Computed values

When tricarbonyl(trimethylenemethane)ruthenium adsorbed on a full inhibitor layer of benzotriazole (bound by benzotriazole → C6H4N3* + ½ H2; 5.0 per nm²), less one molecule per cell, on bare TiN(100) (1.78 nm² cell) is calculated with optB88-vdW//r2SCAN+rVV10 (remark: not checked against measurements), the molecular adsorption energy (negative if bound) is -0.56 eV.

When methylsilane adsorbed on amorphous SiO₂ with 4.1 OH/nm² (1.45 nm² periodic slab model) is calculated with ωB97M-V//r2SCAN+rVV10 (remark: not checked against measurements; one patch of a glass that a learned potential made; the slab has a lower form), the molecular adsorption energy (negative if bound) is -0.53 eV.